Computed values

low quartz (O2Si)
functional: DFT (r2SCAN)
electron density-of-states effective mass: 0.50 m_0
hole density-of-states effective mass: 11.72 m_0
minimum interband spacing to the next-higher band over near-edge electron states: 3.34 eV
smallest principal value of the conduction-band effective mass tensor: 0.50 m_0
heaviest principal electron mass: 0.51 m_0
splitting between the spin-up and spin-down conduction band minima: 0.00 eV
experimental value: O2Si (amorphous): electron mass 0.5 m_e (film, tunnelling effective mass, thermally grown thin oxide, Fowler-Nordheim tunnelling)